Q: What does r²SCAN+SOC give for ordered Mg$_{0.4}$Cd$_{0.6}$Se$_{0.6}$Te$_{0.4}$ (R3m)?
A: The mean electron mass is 0.13 m_e.